Ta6Zn2AlIn3 (I4mm)
functional: WC
DOS near EF (about ±0.4 eV): 0.436 states/eV per atom

Nb₄Rh₄SbSn₃ (P4̄3m, no. 215), on the lattice of Nb4Rh4Bi3Sb
functional: HSE
DOS near EF (about ±0.4 eV): 0.792 states/eV per atom

AgCaNiSi₂ (F222, no. 22)
functional: r²SCAN
DOS near EF (about ±0.4 eV): 0.498 states/eV per atom

Ge₇Sn (I4̄2m, no. 121)
functional: HISS
DOS near EF (about ±0.4 eV): 0.344 states/eV per atom

AuCu₂In₃Ni₃Pd₃ (P1̄, no. 2)
functional: r²SCAN
remark: doubtful: the average over energy may be far from the value at the Fermi level itself, and can even change the other way
DOS near EF (about ±0.4 eV): 0.379 states/eV per atom

CoNiSc₂Zn₂Zr₂ (I4mm, no. 107)
functional: optB86b-vdW
DOS near EF (about ±0.4 eV): 0.834 states/eV per atom

InSe₄Ta (P2/c, no. 13), -1% uniaxial strain along [100]
functional: r²SCAN
DOS near EF (about ±0.4 eV): 0.135 states/eV per atom
elastic strain energy: 0.483 meV/atom
uniaxial stress (tension positive): -0.567 GPa

Ti3Ta2NbV3Ru3 (Cmm2)
functional: optB86b-vdW
DOS near EF (about ±0.4 eV): 0.969 states/eV per atom

AlRu (P4/mmm, no. 123)
functional: GGA-PBEsol
DOS near EF (about ±0.4 eV): 0.751 states/eV per atom
Drude ħω_p (rms average over x, y and z): 7.910 eV
direction-averaged ρλ: 5.497 10⁻¹⁶ Ω m²
ħω_p,ab: 7.852 eV
c-axis Drude plasma frequency: 7.908 eV
ρ0λ within the basal plane: 5.582 10⁻¹⁶ Ω m²

Mn₆NbTa₂V₃ (Cmmm, no. 65)
functional: r²SCAN
DOS near EF (about ±0.4 eV): 0.355 states/eV per atom
highest Γ-point phonon frequency of the simulation cell: 353.7 cm-1
enthalpy of mixing ΔH_mix from the P4/mmm end members NbVMn₂ and TaVMn₂: 0.445 meV/atom

indium monoantimonide (Cmcm, no. 63), +2.4% biaxial strain in the (010) plane
functional: HSE
DOS near EF (about ±0.4 eV): 0.336 states/eV per atom
elastic strain energy: 5.772 meV/atom
average in-plane stress (tensile positive): 1.385 GPa

Se₈Sn₃Ti (P2/m, no. 10)
functional: r²SCAN
DOS near EF (about ±0.4 eV): 0.250 states/eV per atom

Al₆Cu₂PtRh₃ (I4mm, no. 107)
functional: GGA-PBEsol
DOS near EF (about ±0.4 eV): 0.329 states/eV per atom
arithmetic mean of the Voigt and Reuss shear moduli: 71.76 GPa
aggregate Young's modulus Y (VRH): 189.9 GPa
highest Γ-point phonon frequency of the simulation cell: 362.1 cm-1
ν_VRH: 0.323
polycrystalline longitudinal sound velocity: 5.758 km/s

Cd₂MnSe₃ (P6₃mc, no. 186), on the lattice of Cd2MnS3
functional: DFT-LDA
DOS near EF (about ±0.4 eV): 0.255 states/eV per atom
spin polarisation near the Fermi level: -60.74 %
largest single-site spin moment (m_max): 4.086 Bohr magnetons

Ge3Sb2Se2Te4 (R3m)
functional: DFT-LDA
DOS near EF (about ±0.4 eV): 0.262 states/eV per atom

Cr₂V₃W₇ (Immm, no. 71), +3.6% biaxial strain in the (100) plane
functional: HSE
DOS near EF (about ±0.4 eV): 0.426 states/eV per atom
elastic strain energy: 46.77 meV/atom
average in-plane stress (tensile positive): 13.17 GPa